First-principles data

| Crystal | Symmetry | Case | Method | Remark | Effective mass of electrons [mₑ] |
|---|---|---|---|---|---|
| ferroelectric sodium nitrite | - | +1.6% uniaxial strain along [010] | r2SCAN | - | 2.87 |
| Sr2PtSeO6 | C2/m | - | PBEsol | doubtful | 0.81 |
| tin(IV) nitride | I$\bar{4}$3d, No. 220 | - | GLLB-SC | - | 0.13 |
| MoLaSrRbO$_{6}$ | F$\bar{4}$3m, No. 216 | - | PBE | - | 0.74 |
| ZrSiC$_{2}$ | P6$_{3}$mc, No. 186 | - | PBE | - | 0.47 |
| PbSi$_{4}$C$_{5}$ | I$\bar{4}$, No. 82 | - | PBE | - | 0.35 |
| HfZrO$_{4}$ | I$\bar{4}$m2, No. 119 | on the lattice of ZrTiO4 | LDA | - | 0.52 |
| HfPtSe4 | P2/m | - | r²SCAN+D3(BJ) | - | 0.33 |
| SnSiO4 | Cc | +1.2% uniaxial strain along [010] | LAK | - | 0.50 |
| Cd$_{3}$SeTe$_{2}$ | Imm2, No. 44 | +1.5% biaxial strain in the (010) plane | PBEsol | - | 0.05 |
| Au$_{7}$NaO$_{4}$ | C2/m, No. 12 | - | PBEsol | - | 2.09 |
| ZnPb$_{2}$O$_{3}$ | C2/m, No. 12 | on the lattice of Sn2ZnO3 | PBEsol | - | 0.35 |
| WSnO$_{5}$ | I4mm, No. 107 | at 3 GPa | PBE | - | 1.41 |
| rubidium tetrabromopalladate | P4/mmm, No. 123 | - | PBE | - | 0.80 |
| Cu$_{6}$Cs$_{4}$Te$_{5}$ | P31m, No. 157 | +1.6% biaxial strain in the (11-20) plane | PBE | - | 0.52 |
| ferroelectric LN | R3c, No. 161 | - | r2SCAN | doubtful | 1.13 |